According to r2SCAN, VFeAs2 (No. 26) has a longitudinal wave velocity of the polycrystalline aggregate of 5.721 km s⁻¹, a transverse wave speed cT in a polycrystalline solid of 3.449 km s⁻¹ and a ΘD (elastic) of 462.1 K.
According to PET-OMAD-S (machine-learned potential), CsCl-type PdAl has a longitudinal wave velocity of the polycrystalline aggregate of 5.344 km s⁻¹, a transverse wave speed cT in a polycrystalline solid of 2.605 km s⁻¹ and a ΘD (elastic) of 360.8 K.
According to SevenNet-0 (machine-learned potential), LaLi5 (No. 216) has a longitudinal wave velocity of the polycrystalline aggregate of 4.109 km s⁻¹, a transverse wave speed cT in a polycrystalline solid of 2.073 km s⁻¹ and a ΘD (elastic) of 238.9 K.
According to PBEsol, TaMnPt6 (No. 123) has a longitudinal wave velocity of the polycrystalline aggregate of 4.649 km s⁻¹, a transverse wave speed cT in a polycrystalline solid of 2.432 km s⁻¹ and a ΘD (elastic) of 328.2 K.
According to SevenNet-0 (machine-learned potential), B2 plutonium monotelluride has a longitudinal wave velocity of the polycrystalline aggregate of 2.651 km s⁻¹, a transverse wave speed cT in a polycrystalline solid of 1.024 km s⁻¹ and a ΘD (elastic) of 114.5 K.
According to PET-OMat-S (machine-learned potential), MnCoAl4O8 (No. 216) (remark: not the ground state) has a longitudinal wave velocity of the polycrystalline aggregate of 8.182 km s⁻¹, a transverse wave speed cT in a polycrystalline solid of 4.126 km s⁻¹ and a ΘD (elastic) of 639.5 K.
According to r2SCAN, EuCu2Al (No. 166) has a longitudinal wave velocity of the polycrystalline aggregate of 3.988 km s⁻¹, a transverse wave speed cT in a polycrystalline solid of 2.209 km s⁻¹ and a ΘD (elastic) of 270.3 K.
According to MACE-MPA-0 (machine-learned potential), VPd7 (No. 225) has a longitudinal wave velocity of the polycrystalline aggregate of 4.754 km s⁻¹, a transverse wave speed cT in a polycrystalline solid of 2.396 km s⁻¹ and a ΘD (elastic) of 322.8 K.
According to MACE-MPA-0 (machine-learned potential), BaSrYFeO6 (No. 216) has a longitudinal wave velocity of the polycrystalline aggregate of 5.715 km s⁻¹, a transverse wave speed cT in a polycrystalline solid of 3.070 km s⁻¹ and a ΘD (elastic) of 422.4 K.
According to PET-OMat-S (machine-learned potential), A15 triniobium tin (No. 223) (remark: doubtful: the cell is unstable against strain in DFT) has a longitudinal wave velocity of the polycrystalline aggregate of 4.629 km s⁻¹, a transverse wave speed cT in a polycrystalline solid of 1.811 km s⁻¹ and a ΘD (elastic) of 229.4 K. As measured, it has a Debye temperature of 230 K.
According to EAM (force field), MoMg6 (No. 225) has a longitudinal wave velocity of the polycrystalline aggregate of 5.921 km s⁻¹, a transverse wave speed cT in a polycrystalline solid of 3.165 km s⁻¹ and a ΘD (elastic) of 365.4 K.
At the PET-OMat-S (machine-learned potential) level, TiCrIrZn (No. 216) shows a longitudinal wave velocity of the polycrystalline aggregate of 5.326 km s⁻¹, a transverse wave speed cT in a polycrystalline solid of 2.862 km s⁻¹ and a ΘD (elastic) of 391.5 K.
At the PET-OMat-S (machine-learned potential) level, NbV4Co (No. 216) shows a longitudinal wave velocity of the polycrystalline aggregate of 5.793 km s⁻¹, a transverse wave speed cT in a polycrystalline solid of 2.675 km s⁻¹ and a ΘD (elastic) of 370.7 K.
At the MACE-MPA-0 (machine-learned potential) level, Bi2Si2O7 (No. 227) shows a longitudinal wave velocity of the polycrystalline aggregate of 6.477 km s⁻¹, a transverse wave speed cT in a polycrystalline solid of 3.301 km s⁻¹ and a ΘD (elastic) of 492.6 K.
At the MACE-MPA-0 (machine-learned potential) level, Dy6Al2O (No. 225) shows a longitudinal wave velocity of the polycrystalline aggregate of 3.909 km s⁻¹, a transverse wave speed cT in a polycrystalline solid of 2.234 km s⁻¹ and a ΘD (elastic) of 253.8 K.
According to PET-OMat-S (machine-learned potential), La3Cu4Sn4 (I-43m) has a longitudinal wave velocity of the polycrystalline aggregate of 3.512 km s⁻¹, a transverse wave speed cT in a polycrystalline solid of 1.490 km s⁻¹ and a ΘD (elastic) of 174.9 K.
At the r2SCAN level, ScCr5 (No. 12) (at the lattice parameters of ScMo5) (remark: doubtful) shows a longitudinal wave velocity of the polycrystalline aggregate of 4.437 km s⁻¹, a transverse wave speed cT in a polycrystalline solid of 2.614 km s⁻¹ and a ΘD (elastic) of 340.5 K.
According to MACE-MPA-0 (machine-learned potential), MoNi7 (No. 225) has a longitudinal wave velocity of the polycrystalline aggregate of 6.067 km s⁻¹, a transverse wave speed cT in a polycrystalline solid of 3.102 km s⁻¹ and a ΘD (elastic) of 459.3 K.
According to r2SCAN, B2Al2P3Sb (No. 8) has a longitudinal wave velocity of the polycrystalline aggregate of 7.640 km s⁻¹, a transverse wave speed cT in a polycrystalline solid of 4.593 km s⁻¹ and a ΘD (elastic) of 581.5 K.
According to MACE-MPA-0 (machine-learned potential), RuFeCoGa (F-43m) has a longitudinal wave velocity of the polycrystalline aggregate of 5.968 km s⁻¹, a transverse wave speed cT in a polycrystalline solid of 3.115 km s⁻¹ and a ΘD (elastic) of 442.5 K.
According to PBEsol, PuCo2 (No. 227) (remark: doubtful: the cell is unstable against strain in DFT) has a longitudinal wave velocity of the polycrystalline aggregate of 3.644 km s⁻¹, a transverse wave speed cT in a polycrystalline solid of 1.797 km s⁻¹ and a ΘD (elastic) of 250.4 K.
At the EAM (force field) level, TiNi5 (No. 216) shows a longitudinal wave velocity of the polycrystalline aggregate of 5.268 km s⁻¹, a transverse wave speed cT in a polycrystalline solid of 2.805 km s⁻¹ and a ΘD (elastic) of 405.4 K.
At the SevenNet-0 (machine-learned potential) level, Re3Ir (No. 221) shows a longitudinal wave velocity of the polycrystalline aggregate of 4.480 km s⁻¹, a transverse wave speed cT in a polycrystalline solid of 1.422 km s⁻¹ and a ΘD (elastic) of 195.6 K.
According to PBEsol, CsK2TlCl4 (No. 10) has a longitudinal wave velocity of the polycrystalline aggregate of 2.920 km s⁻¹, a transverse wave speed cT in a polycrystalline solid of 1.558 km s⁻¹ and a ΘD (elastic) of 161.1 K.